DFT results

formula	space group	case	functional	remark	result
β-Si3N4	P63/m	Al on Si's site, in its lowest form at each charge	HSE06	the supercell may bias an open shell's anisotropy; not checked against measurements	ΔE^f (q = 0, hydrostatic, ΔV/V0 = -1.5%) 120 meV; ΔE^f (q = 0, hydrostatic, ΔV/V0 = +1.5%) -120 meV; E_form(ε_biax = -2%) − E_form(ε_biax = 0), (001) plane, q = 0 321 meV; E_form(ε_biax = +2%) − E_form(ε_biax = 0), (001) plane, q = 0 -366 meV; strain-induced shift in formation energy for the lowest-energy defect orientation, uniaxial stress along [100], -1% strain, q = 0 24 meV; strain-induced shift in formation energy for the lowest-energy defect orientation, uniaxial stress along [100], +1% strain, q = 0 -68 meV
RuAl	Pm-3m	Ar migration by the interstitial mechanism, under 1 bar of Ar, as if the solution stayed dilute and no compound formed	r2SCAN + harmonic transition-state theory	not checked against measurements; the small cell strains the interstitial, raising its energy; the small cell strains the saddle, raising its energy; the barrier differs much at the rougher settings that chose the path; rough, as the barrier is comparable to kT	common logarithm of the permeability coefficient in atoms per metre per second at 100 °C -143.5; common logarithm of the permeability coefficient in atoms per metre per second at 400 °C -72.7; common logarithm of the permeability coefficient in atoms per metre per second at 800 °C -39.8